Formula	Case	Theory	Remark	Result
bare tungsten(110)	reaction SiH3(NiPr2) → SiH2(NiPr2)* + H* (SiH3(NiPr2) = (diisopropylamino)silane) at a full inhibitor layer of aniline (bound by aniline → C6H6N* + ½ H2; 2.7 per nm²), less one molecule per cell,, 1.48 nm² cell	rev-vdW-DF2//r2SCAN+rVV10	not checked against measurements	ETS − E(separated reactants) -3.19 eV; activation barrier relative to the adsorbed state 0.15 eV; ΔE_rxn (separated reactants → adsorbed products) -3.32 eV
bare copper(111)	(cyclopentadienyl)trimethoxohafnium adsorbed on a full inhibitor layer of butanethiol (bound by BuSH → C4H9S* + ½ H2; 6.1 per nm²), 1.48 nm² cell	optB88-vdW//r2SCAN+rVV10	not checked against measurements	E_ads of the molecule (negative = bound) -0.62 eV
TiN(111), with a full layer of O in the places of the next N, and H on one O in three, carrying the product of O-H* + Ru(EtCp)(NC4H4) → O-Ru(EtCp)* + pyrrole	H2 adsorbed, 0.93 nm² cell	r2SCAN+rVV10	not checked against measurements; the precursor's own reaction is doubtful	E_ads of the molecule (negative = bound) -0.11 eV
a-HfO2 with an OH site density of 6.7 sites/nm²	HfCl4 adsorbed on a full inhibitor layer of FC6H4NH2 (bound by FC6H4NH2 + OH* → C6H5NF* + H2O; 3.3 per nm²), 1.19 nm² cell	r2SCAN+rVV10	not checked against measurements; it binds more strongly between the inhibitors; one patch of a glass that a learned potential made	E_ads of the molecule (negative = bound) -0.76 eV
bare ruthenium(10-10)	HfCl4 adsorbed on a full inhibitor layer of aniline (bound by aniline → C6H6N* + ½ H2; 3.3 per nm²), 0.92 nm² cell	r2SCAN+rVV10	r2SCAN+rVV10's magnetism here may be an artefact	d_min(Hf_molecule–N_inhibitor) 2.62 Å; height of the precursor's Hf relative to the undisturbed layer's topmost non-H atom -0.1 Å; Bader net charge of the adsorbate -0.05 e
methylated amorphous SiO2 (a model of SiOCH), with 2.8 Si-CH3 and 1.4 OH per nm², carrying the product of O-H* + Ru(EtCp)(NC4H4) → O-Ru(EtCp)* + pyrrole	reaction Ru(EtCp)* + H2 → RuH* + EtCpH, 1.45 nm² cell	r2SCAN+rVV10	not checked against measurements; from a constrained structure, not a true saddle; one patch of a glass that a learned potential made; the reference surface relaxed to a lower form; the slab may have a lower form	ETS − E(separated reactants) 0.50 eV